Calculated properties

1. reaction Co(iPr-amd)2(g) → Co(s) + HiPr-amd(g) + CH3CCH(g) + 2 CH3CN(g) + 1/2 C2H4(g) + 2 H2(g), HiPr-amd: N,N'-diisopropylacetamidine, iPr-amd: N,N'-diisopropylacetamidinate: RPBE//rev-vdW-DF2 (remark: this method missed its lab check, putting depositions too far uphill) E_elec(products) − E_elec(reactants) 2.97 eV, reaction free energy ΔG(T = 200 °C, pi = 1 bar for each gas) -1.99 eV, reaction free energy ΔG(T = 300 °C, pi = 1 bar for each gas) -2.86 eV, reaction free energy ΔG(T = 400 °C, pi = 1 bar for each gas) -3.74 eV
2. CH3I adsorbed on N/Ti-terminated TiN(100): rev-vdW-DF2 (remark: this method missed its lab check on binding energies) Gibbs free energy change on adsorption (harmonic) at 200 °C and 10 Pa 0.58 eV, Gibbs free energy change on adsorption (harmonic) at 300 °C and 10 Pa 0.80 eV, Gibbs free energy change on adsorption (harmonic) at 400 °C and 10 Pa 1.01 eV
3. gaseous TiCl2(OH)2⁺, doublet, cation of: dichlorodihydroxotitanium: ωB97X-D3(BJ) Hirshfeld atomic charge of Ti 0.76 e, charge on each chlorine atom by Hirshfeld partitioning 0.13 e, Hirshfeld q(OH) per ligand -0.01 e, Hirshfeld ρs(Ti) -0.01, Hirshfeld spin population per Cl atom 0.50, Hirshfeld spin density on each hydroxide ligand 0.00
4. gaseous 1,4-di-tert-butyl-1,4-diazabutadiene (tBu-dad), N atom (bonded to 2 C; one of 2 alike), isolated molecule: PBEsol ΔSCF on r2SCAN+rVV10 geometries N 1s core ionization energy (vacuum-level reference, calibrated using one measured peak) 403.98 eV, N 1s CLS relative to N coordinated to 3 H in an isolated NH3 molecule -1.54 eV
5. gas-phase reaction Si(iPr)F3 → SiF3 + iPr: ωB97M-V//PBE0-D3(BJ) bond-breaking enthalpy at 298 K 398.8 kJ mol⁻¹, reaction Gibbs free energy at 298 K and 1 bar 342 kJ mol⁻¹, reaction Gibbs free energy at 500 K and 1 bar 303 kJ mol⁻¹, reaction Gibbs free energy at 700 K and 1 bar 265 kJ mol⁻¹
6. amorphous Si3N4 surface with 4.3 NH2 nm⁻² and 4.3 NH nm⁻², reaction [C2F3O2]* + MoCl5 → Cl* + [C2F3O2]MoCl4 at a full inhibitor layer of CF3COOH (bound by CF3COOH + NH2* → C2O2F3* + NH3; 3.4 per nm²), less one molecule per cell,, 1.16 nm² of surface per supercell: optB88-vdW//r2SCAN+rVV10 (remark: not checked against measurements; its edge-sharing tetrahedra may be unusually reactive; one patch of a glass that a learned potential made; the slab has a lower form) apparent barrier (transition state vs. separated reactants) 1.17 eV, activation barrier relative to the adsorbed state 2.38 eV, ΔE_rxn (separated reactants → adsorbed products) -0.48 eV, overall reaction energy, separated reactants to separated products 0.29 eV
7. layer of adsorbed CH3O on Si-terminated HfSi(210) (lattice parameters b < c < a), slab area 1.07 × 10⁻¹⁴ cm² per cell: RPBE//rev-vdW-DF2 (remark: not checked against measurements; the surface itself rearranges; at best metastable in rev-vdW-DF2; may be far too high, as forms that rebuild the surface were set aside) E_f/adsorbate (mean) at 12.2 per nm², gas references CH4, H2O and H2 1.54 eV
8. HBr on a-SiO2 with 4.1 F per nm², 0.69 intact molecules per nm²: rev-vdW-DF2//r2SCAN+rVV10 (remark: not checked against measurements; one small patch, and a learned potential made the glass; the surface is metastable, as it has a lower form) adsorption energy (negative if bound) -0.26 eV
9. step in which adsorbed AlI3 and adsorbed CuI react to give adsorbed AlI4 and adsorbed Cu on Al-terminated θ-CuAl2(001): harmonic transition-state theory on rev-vdW-DF2 (remark: this method missed its lab check on barriers; further bonds break past the saddle) log10 k_fwd (s⁻¹ per site, unit coverages) at 200 °C 2.9, log10 k_fwd (s⁻¹ per site, unit coverages) at 300 °C 4.6, log10 k_fwd (s⁻¹ per site, unit coverages) at 400 °C 5.8
10. CaRu2Ge2 (space group I4/mmm), r²SCAN geometry: PBEsol + Boltzmann transport with a constant mean free path (remark: the same calculation in r2SCAN missed its lab check; so anisotropic that a polycrystal's value can lie far from the mean) initial slope dρ_H/dB of the ordinary Hall resistivity for B ∥ a at 295 K (negative if electron-like) -11.3 ×10⁻¹⁰ m³/C, weak-field ordinary Hall constant at 295 K for a c-axis field (positive if hole-like) 4.37 ×10⁻¹⁰ m³/C, 295 K ordinary Hall coeff. (low field, avg. over directions, − for electrons, + for holes) -6.09 ×10⁻¹⁰ m³/C
11. bare (0001)-oriented ruthenium surface, ordered monolayer of the sulfonic acid C18H38O3S (R-SO3H → RSO3* + ½ H2, R = octadecyl), surface density 4.54 molecules per nm², 2 in each cell: rev-vdW-DF2 (remark: not checked against measurements) SAM formation energy per molecule vs the unfunctionalized surface and gas-phase precursor (negative if exothermic) -3.25 eV, SAM formation energy per area vs the unfunctionalized surface and gas-phase precursor (favorable when negative) -14.8 eV/nm², Φ_bare 5.34 eV
12. bixbyite In2O3 (space group Ia-3), interstitial N: r²SCAN (remark: the spin is unsure; a lower state may be missing) N local moment for q = 0 (PAW sphere) 0.36 μ_B
13. polar orthorhombic Hf0.5Zr0.5O2 doped with 6.25% Y (cation-site basis) with both compensating (1.56%) and uncompensated (1.56%) vacancies on the O sites, fully relaxed Hf15Zr15Y2O62 supercell, one special quasi-random structure: r2SCAN+rVV10 V/N_cation 33.82 Å3, mean anion polar displacement (fluorite reference) 0.274 Å
14. Cu (space group Fm-3m), Os substituting for Cu at the unstable stacking fault for 1/2[1-10] slip on (110): r²SCAN (remark: not checked against measurements) ΔE_seg (site adjacent to the fault plane, nearest position, negative = segregation favored) 0.295 eV, segregation energy at the lowest-energy site near the fault (negative = bound) 0.018 eV
15. gas-phase reaction SiMe3(OMe) + H2O → SiMe2(OH)(OMe) + CH4: r2SCAN-D4//PBE0-D3(BJ) ΔH_rxn at 298 K -116.7 kJ mol⁻¹
16. N on O's site in amorphous In-Ga-Zn oxide (In:Ga:Zn = 2:1:2): HSE (remark: a learned potential made the glass; not checked against measurements, and a related check on crystals missed; a single hole may be bound too weakly) standard deviation over sites of the effective correlation energy U 0.51 eV